DFT results

According to PBEsol (partly with r2SCAN force constants) + T-matrix and Boltzmann transport, a Rh_Si center in 4H-carborundum (4H polytype, hexagonal (h) Si site, charge +1, no free-carrier scattering, 1e20 defects/cm³, averaged over directions) (remark: the same calculation in r2SCAN missed its lab check on dopants that give free carriers; the defect's scattering is probably a little low; from a small supercell, whose images affect the defect strongly) has a drop in κ_lat at T = 300 K of 62 % and a defect-induced thermal resistivity at 300 K of 3.8 m K/kW.